Formula; System; Functional; Remark; Ionization potential (IP) [eV]
HfSnSSe3; neutral Se vacancy (V_Se) (site 2 of 3) in a sheet, 24-atom host supercell; HISS; doubtful; 6.52